Computed values

Ag substituting for Cu in Ba2IrCu (R3m) (1 in 7) was studied in r²SCAN+SOC (remark: doubtful: it includes the strain energy of another functional's geometry), where its ΔE_sub equals 0.2 eV.
Within SOGGA11, Zn substituting for Si in Nb5Si2P (Fmmm) (1 in 8) (remark: doubtful: it includes the strain energy of another functional's geometry) is found to have a ΔE_sub of 1.3 eV.
Al substituting for Cd (site 2 of 2) in MgCd2Hg4Te7 (P1) (1 in 4) was studied in HSE06 (remark: doubtful: it includes the strain energy of another functional's geometry), where its ΔE_sub equals 0.9 eV.
Within PET-MAD-S 1.6 (machine-learned potential), a scandium dopant on a tungsten site in epsilon-Fe2N-type CW₂ (1/18 substitution) is found to have a ΔE_sub of -1.5 eV.
A chromium dopant on an iron site in beta-FeLiO₄P (1/4 substitution) was studied in HSE06, where its ΔE_sub equals -0.4 eV.
A gallium dopant on a silicon site (site 2 of 2) in tetragonal Si₄Ti₅ (P4₁2₁2) (1/16 substitution) was studied in MACE-MPA-0 (machine-learned potential), where its ΔE_sub equals 0.8 eV.
Within HSE06, a platinum dopant on a nickel site (site 2 of 3) in hexagonal Ni₇W (P6̄m2) (1/21 substitution) (remark: doubtful: it includes the strain energy of another functional's geometry) is found to have a ΔE_sub of -0.5 eV.
A fluorine dopant on an oxygen site (5-fold site) in trigonal Al₂O₇Rb₂Sb₂ (P3̄m1) (1/14 substitution) was studied in WC (remark: doubtful: it includes the strain energy of another functional's geometry), where its ΔE_sub equals -0.2 eV.
Within PBEsol, a gallium dopant on an indium site in tetragonal InMgZr₂ (P4/mmm) (1/8 substitution) is found to have a ΔE_sub of -0.2 eV.
Within PET-OMat-S (machine-learned potential), a zinc dopant on an aluminum site (site 1 of 3) in trigonal Al₉Pd₁₃ (P3̄m1) (1/18 substitution) is found to have a ΔE_sub of 0.6 eV.
A phosphorus dopant on a nitrogen site (next to 1 Al, 2 Ga and 1 In) in orthorhombic Al₂Ga₅InN₈ (C222) (1/16 substitution) was studied in HSE06 (remark: doubtful: it includes the strain energy of another functional's geometry), where its ΔE_sub equals 2.4 eV.
Within rMS-RPBEl, Cu substituting for Cd in Cd2GeAs4 (Pnma) (1 in 8) (remark: doubtful: it includes the strain energy of another functional's geometry) is found to have a ΔE_sub of 0.7 eV.
Within PBEsol, a gold dopant on a cobalt site (6-fold site) in cubic Co₇Hf₄Si₆ (Im3̄m) (1/14 substitution) is found to have a ΔE_sub of 1.2 eV.
Within HSE06, a mercury dopant on an indium site in tetragonal ordered In₀.₈Al₀.₂As (I4̄) (1/16 substitution) is found to have a ΔE_sub of 1.6 eV.
A lutetium dopant on a manganese site in hexagonal Mn₃Sn (P6₃/mmc) (1/18 substitution) was studied in PET-OMat-S (machine-learned potential), where its ΔE_sub equals 0.5 eV.
A sulfur dopant on a selenium site (site 2 of 2) in hexagonal NbSe₂ (P6₃/mmc) (1/32 substitution) was studied in r²SCAN+D3(BJ) (remark: doubtful: the cells may differ in a second way, such as a distortion that only some of them made, so their differences needn't come from the stated change), where its ΔE_sub equals -0.6 eV.
A sulfur dopant on a tellurium site (site 3 of 7) in monoclinic Cd₇SeTe₇Zn (Cm) (1/21 substitution) was studied in PET-OMat-S (machine-learned potential), where its ΔE_sub equals -0.3 eV.
A bismuth dopant on a cadmium site (site 1 of 2) in monoclinic CdHgSSe (Pm) (1/8 substitution) was studied in r²SCAN (remark: doubtful), where its ΔE_sub equals 2.0 eV.
Within r²SCAN+rVV10, a manganese dopant on a ruthenium site in B20 GeRu (1/16 substitution) is found to have a ΔE_sub of 0.1 eV.
A nickel dopant on a platinum site in tetragonal Ga₄PtRu₂ (I4/mmm) (1/4 substitution) was studied in HSE06 (remark: doubtful: it includes the strain energy of another functional's geometry), where its ΔE_sub equals 0.4 eV.
Within optB86b-vdW, an antimony dopant on a selenium site (site 1 of 3) in trigonal CdHgSeTe (P3m1) (1/9 substitution) (remark: doubtful: it includes the strain energy of another functional's geometry) is found to have a ΔE_sub of 1.2 eV.
A germanium dopant on a bismuth site in orthorhombic Al₄Bi₂O₉ (Pbam) (1/4 substitution) was studied in r²SCAN+D3(BJ)-ATM, where its ΔE_sub equals 0.6 eV.
Bi substituting for Te in Ga2SeTe2 (Cm) (1 in 14) was studied in LDA (remark: doubtful: it includes the strain energy of another functional's geometry), where its ΔE_sub equals 1.1 eV.
Te substituting for Cd in chalcopyrite CdSnP2 (I-42d) (1 in 8) was studied in r²SCAN, where its ΔE_sub equals 2.7 eV.